First-principles data

Q: What does r2SCAN+rVV10 give for Mo(NtBu)2(NMe2)2 adsorbed on bare Ru(0001) (non-dissociative adsorption, θ = 0.63 nm⁻²) (remark: partly dissociated, with a bond stretched by over 18%)?
A: The d_min(C_ads-Ru_surf) is 2.59 angstrom, the d_min(Mo_ads-Ru_surf) is 2.32 angstrom, the d_min(N_ads-Ru_surf) is 2.02 angstrom, the d_min(H_ads-Ru_surf) is 1.93 angstrom, the largest-magnitude change in Mo-N bond length on adsorption (signed) is 0.457 angstrom and the largest-magnitude change in C-N bond length on adsorption (signed) is 0.063 angstrom.

Q: What does HSE06 on r2SCAN geometries give for an O atom (bonded to 2 Ga and 1 Zn; 3.95 Å from the defect) at an O vacancy (charge 0; the missing O was bonded to 2 In and 1 Zn; nearest metals In at 2.1 Å, In at 2.2 Å, Zn at 2.5 Å, Zn at 2.8 Å and Zn at 3.6 Å) in a-InGaZnO4 (low density, 4.75 g/cc) (remark: such values missed their lab check; a learned potential made the glass; the sign means little, as η is near 1)?
A: The ¹⁷O quadrupole coupling C_Q (eQV_zz/h) is -4.22 MHz.

Q: What does HSE06 ΔSCF on r2SCAN+rVV10 geometries give for a Cl atom (bonded to Si, and to Al of the surface) of intact adsorbed SiMe3Cl on AlN(10-10) (clean surface) (areal coverage of 1.08 per square nanometer) (remark: its lab check passed, but had no case like this; at best metastable, as a reacted form is lower)?
A: The Cl 2p3/2 core-level binding energy (CLBE, from the surface's pre-adsorption vacuum level, aligned to one measured peak) is 205.68 eV.

Task: estimate the ωB97M-V//ωB97X-D3(BJ) result for gas-phase abstraction from NbF5 by SiCl3 to form NbF4 and SiCl3F (remark: this method missed its lab check on transition metals' reaction enthalpies).
Answer: enthalpy change of the reaction at 298 K -141.9 kJ mol⁻¹, reaction free energy ΔG at 100 °C and 1 bar -143.9 kJ mol⁻¹, reaction free energy ΔG at 200 °C and 1 bar -144.6 kJ mol⁻¹, reaction free energy ΔG at 300 °C and 1 bar -145.3 kJ mol⁻¹ and reaction free energy ΔG at 400 °C and 1 bar -146.1 kJ mol⁻¹

Q: What does DD-PBE0 on HSE06 geometries give for the C_i–S_Si pair in diamond cubic Si (charge +1, spin 1/2, about Cs symmetry, nucleus: Si with 1 C at 1.89 Å and 3 Si at 2.35 to 2.43 Å, 1.89 Å from the atom with the most spin)?
A: The spin-up minus spin-down electron count in the atom's Voronoi cell is 0.014 electrons.

Q: What does HSE06 give for a regular Si-O bond near the interface of amorphous SiO2 on amorphous InGaZnO4 (0.1 Å into the amorphous InGaZnO4 from interface 2, total charge 0, reaction: Si-O + H2 → Si-H + H-O) (remark: one path at one site in one model; an end point may not be fully relaxed; the path dips below its start; the path dips below its end; the products have a lower arrangement; not checked against measurements)?
A: The total-energy change from initial to final state is 1.27 eV.

Task: estimate the ωB97M-V//ωB97X-D3(BJ) result for the gas-phase ion-pair formation e⁻ + 1-C4F8 → CF3CF2CFCF⁺ (rearranged) + F⁻ + e⁻ (parent molecule: octafluoro-1-butene) (remark: not checked against measurements).
Answer: thermochemical threshold Eth(0 K) 9.56 eV

Task: estimate the r²SCAN result for an O atom (bonded to 1 In and 2 Ga; 3.24 Å from the defect) at an O vacancy holding one H (charge -1; as H on metal; the missing O was bonded to 4 In; nearest metals In at 2.0 Å, In at 2.1 Å, In at 2.2 Å, In at 2.8 Å and Ga at 3.3 Å) in amorphous ternary oxide containing indium and gallium in a mole ratio of 1 to 2 (remark: not checked against measurements; a learned potential made the glass; metals trap two of the electrons, and in HSE06 such forms are almost never as stable as charge +1; without the cell's charged background, about 0.2 eV higher per unit of positive charge; with the core hole its sign may differ).
Answer: initial-state contribution to the O 1s binding energy shift from the average over O atoms in the defect-free film 0.58 eV and O 1s BE shift (initial state only, same atom, defective minus pristine) -0.04 eV

Task: estimate the HSE06 + Boltzmann transport with a constant mean free path result for Ta2N (P-31m) (r2SCAN structure) (remark: the same calculation in r2SCAN missed its lab check; so anisotropic that a polycrystal's value can lie far from the mean).
Answer: ordinary low-field Hall coefficient RH for B ∥ a at 295 K (negative for electrons) -0.226 ×10⁻¹⁰ m³/C, normal Hall coefficient at 295 K in a weak magnetic field parallel to c (negative for n-type conduction) 0.926 ×10⁻¹⁰ m³/C and low-field ordinary Hall constant at 295 K, averaged over field directions (positive if hole-like) 0.158 ×10⁻¹⁰ m³/C

Task: estimate the rev-vdW-DF2 result for a 3-layer stack of InSe in AbbA CaaC AbbA stacking (anions in capital letters, lowest plane first, field D/ε0 applied along the stacking axis, positive bottom to top, atoms not allowed to move, steps give the vacuum over the slab relative to that under it, omitting the drop the field alone would produce) (remark: not checked against measurements).
Answer: ΔV at D/ε0 = 2 V/nm 4481.5 mV

Q: What does LDA give for wurtzite AlN with Sc on 41.7% of the cation sites ((0001) film at 0% biaxial strain, one quasi-random Al28Sc20N48 cell) (remark: the same calculation in HSE06 missed its lab check)?
A: The computed electronic band gap (counting any defect levels) is 2.82 eV.

Q: What does HSE06 on r2SCAN geometries give for an O atom (neighbours Ga at 1.85 Å (which has 4 O), Ga at 1.88 Å (4 O), Zn at 2.05 Å (5 O); 2.89 Å from the defect) at an O vacancy holding one H (charge 0; as H on metal; the missing O was bonded to 1 In and 2 Ga; nearest metals In at 1.7 Å, Ga at 1.8 Å, In at 2.7 Å, Ga at 2.8 Å and Ga at 3.3 Å) in amorphous In-Ga-Zn oxide (In:Ga:Zn = 1:2:1) (remark: a learned potential made the glass; it may ionize in a larger cell; this form is never the stable one in HSE06)?
A: The local s spin magnetization inside the PAW sphere is 0.011 electrons and the atomic p spin population (PAW sphere) is 0.055 electrons.

Task: estimate the r2SCAN-D4//ωB97X-D3(BJ) result for the product complex of the gas-phase ligand exchange Ni(CH2CHCH2)Cp + Si2H6 → NiHCp + CH2CHCH2SiH2SiH3 (spin singlet) (remark: not checked against measurements).
Answer: relative enthalpy ΔH at 298 K (isolated reactants taken as zero) -49.6 kJ mol⁻¹

Q: What does transition-state theory on ωB97M-V//r2SCAN+rVV10 give for the reaction O-H* + HfCp2Me2 → O-Hf(C5H5)Me2* + CpH (HfCp2Me2 = bis(cyclopentadienyl)dimethylhafnium) at a full inhibitor layer of butanethiol (bound by BuSH + OH* → C4H9S* + H2O; 3.3 per nm²), less one molecule per cell, on a-HfO2 slab with 6.7 surface OH per nm² (1.19 nm² periodic slab, gas held at 10 Pa) (remark: not checked against measurements; one patch of a glass that a learned potential made; with estimated vibrations)?
A: The base-10 logarithm of the unimolecular rate constant from the adsorbed state in s⁻¹ at 250 °C is -0.7.

Q: What does PBE0-D3(BJ)//ωB97X-D3(BJ) give for the protonolysis reaction SiHCl3(g) + CH3CH(CH3)OH(g) → SiCl3OCH(CH3)2(g) + H2(g)?
A: The enthalpy change of the reaction at 298 K is -101.4 kJ mol⁻¹.

Q: What does PBEsol ΔSCF on HSE06 geometries give for a Ge atom (bonded to 2 Si at 2.41 to 2.53 Å and 1 Ge at 2.44 Å; 2.0 Å from the defect's centre; 5.8 Å into the Si0.75Ge0.25 from the interface) at a Si vacancy (charge 0; 4.8 Å into the Si0.75Ge0.25 from the interface) in a stack of SiO2 on Si0.75Ge0.25(001) strained to Si (remark: atoms' shifts narrowly missed their lab check; one small model of the interface; the alloy is an ordered stand-in)?
A: The EB(Ge 2p, with defect) − EB(Ge 2p, same atom without defect) is -0.11 eV, the Ge 2p ΔBE, initial-state part (with defect minus without, same atom) is 0.08 eV and the Ge 2p chemical shift due to final-state effects, relative to the same atom in the defect-free system is -0.19 eV.

Q: What does r2SCAN + a Boltzmann size-effect model give for tetragonal Cu2As (P4/nmm, No. 129) (monocrystalline, zero surface specularity, mean over crystallographic orientations) (remark: not checked against measurements; its bulk resistivity comes from a calculation that missed its lab check)?
A: The 295 K resistivity of a 5 nm-thick film is 24.2 uOhm cm, the 295 K resistivity of a 10 nm-thick film is 19.0 uOhm cm, the 295 K resistivity of a 20 nm-thick film is 16.3 uOhm cm and the 295 K resistivity of a 50 nm-thick film is 14.8 uOhm cm.

Q: What does r2SCAN+rVV10 give for the 180° domain wall on (110) in polar orthorhombic (Pca21) Hf0.5Zr0.5O2 (with the tetragonal pattern kept and the polar layers shifted by half a cell, cations ordered in planes that alternate along b) (remark: not checked against measurements)?
A: The polarisation change across the wall, with oxygen remaining in its cation tetrahedron is 108.1 μC/cm² and the excess length normal to the domain wall is 8 pm.

Task: estimate the r²SCAN result for the H_i–Nb_Zr pair in monoclinic ZrO2 (charge 0, C1 symmetry, local vibrational mode: the highest of 3, mainly a stretch of Nb-H).
Answer: fraction of the mode's kinetic energy localized on the defect's H atom 0.99

Q: What does r2SCAN+rVV10 give for the band of the antisymmetric deformation of CH3 bonded to N (mixed with the antisymmetric deformation of CH3 bonded to Si; 4 modes per cell) at the reacting site after the step SiMe3(NMe2) → SiMe3* + NMe2* on bare (0001) surface of α-Al2O3 (1.4 nm² surface cell) (remark: the product may have lower forms)?
A: The assigned motion's contribution to the vibrational band is 74 %.

Task: estimate the r2SCAN-D4/SMD//B3LYP-D4 result for the aqueous cleavage of the Si-N bond of Si(SiH3)(NH2)2-NHSiH3 (a cluster model of silicon-rich nitride) by acid hydrolysis with H3O⁺ (1 M etchant, 3 more waters treated explicitly, associative channel) (remark: this method missed its lab check; no saddle was found, so a constrained structure stands in for it).
Answer: relative Gibbs energy of TS4 (Si-N bond breaking, 25 °C, separated reactants set to zero) -34.9 kJ mol⁻¹

Task: estimate the r2SCAN+rVV10 result for the etch step *OH + *OH → *O + H2O(g) (H2O forming from OH and a neighbouring OH; once the site has reacted with 2 HBr) on uncovered MgO (100) crystal face (cell area 1.41 nm²) (remark: the saddle covers only a later part of the step; charges from the smooth valence density).
Answer: net Bader charge on the H atom involved in the reaction at the transition state 0.63 e

Task: estimate the HSE06 ΔSCF on r2SCAN+rVV10 geometries result for a C atom (bonded to H, 2 C and Hf; one of 8 alike) of intact adsorbed Hf(MeCp)2Me(OMe) on dried a-SiO2 slab with a free OH coverage of 1.4 nm⁻² and strained Si exposed at the surface (areal coverage of 0.69 per square nanometer) (remark: not checked against measurements; one small patch, and a learned potential made the glass; the surface is metastable, as it has a lower form).
Answer: core-level C 1s binding-energy shift (relative to C bonded to H, 2 C and Hf in gaseous Hf(MeCp)2Me(OMe), 1.41, 1.42 and 2.53 Å from its heavy neighbours) -0.08 eV

Task: estimate the PBEsol ΔSCF on r2SCAN geometries result for the As_N–As_N pair in α-GaN (charge +2, atom: N with 4 Ga at 1.91 to 1.98 Å, 3.5 Å from the defect) (remark: such values missed their lab check).
Answer: change in nitrogen 1s binding energy from its perfect-crystal value 0.79 eV